## sapphire (Al₂O₃), hafnium–magnesium complex (Hf(Al)–Mg(Al)), charge +1, spin 1/2, about C1 symmetry, nucleus: O with 3 Al at 1.84 to 2.02 Å and 1 Mg at 2.36 Å, with the most spin
r²SCAN on HSE06 geometries results
¹⁷O CQ: -8.43 MHz
N↑ − N↓ in the atom's Voronoi cell: 0.520 electrons

## monoclinic HfO₂ (P2₁/c, No. 14), sulfur–copper complex (S(O)–Cuᵢ), charge 0, spin 1/2, on the O site with 3 Hf at a mean 2.08 Å, about C1 symmetry, nucleus: O with 4 Hf at 2.14 to 2.28 Å, 3.01 Å from the atom with the most spin
r²SCAN on HSE06 geometries results
remark: this charge is never the stable one
¹⁷O CQ: -0.43 MHz
N↑ − N↓ in the atom's Voronoi cell: 0.063 electrons